Calculated properties

AcAlGe (space group I41md), (110) surface by r2SCAN => E_surf 0.93 J/m^2
NbRh (1 0 0) (space group P4/mmm, No. 123) by r2SCAN+rVV10 => E_surf 2.95 J/m^2
PaRu (space group Pm-3m), (211) surface by PBE => E_surf 1.04 J/m^2
Ba₂Th₅Si₁₂ (0001) (space group P6/mmm, No. 191) by r2SCAN+rVV10 => E_surf 0.36 J/m^2
ThSiS (0 0 1) (space group I4/mmm, No. 139) by r2SCAN+rVV10 => E_surf 0.70 J/m^2
Cs3Cu8Se6 (space group C2/m), (001) surface by PBE (remark: perhaps lowered by a distortion) => E_surf 0.17 J/m^2
C16 Zr₂Rh (1 0 1) by PBE => E_surf 1.71 J/m^2
TlPb₂Cl₇ (1 0 0) (space group C2/m, No. 12), another cut by r2SCAN+rVV10 => E_surf 0.22 J/m^2
SrMo₂N₃ (2 0 -1) (space group C2/m, No. 12) by r2SCAN+rVV10 => E_surf 1.35 J/m^2
antifluorite dirhodium phosphide (3 3 1) by PBE => E_surf 1.69 J/m^2
NaZn₃AlS₅ (0 1 0) (space group Cmc2₁, No. 36) by r2SCAN+rVV10 => E_surf 0.35 J/m^2
Ca₃Mg₄Ge₄ (0 1 1) (space group Immm, No. 71) by r2SCAN => E_surf 0.85 J/m^2